Simulation summary

Ga4B3As7 in #160 by r2SCAN meta-GGA -> enthalpy of formation -0.1 eV per atom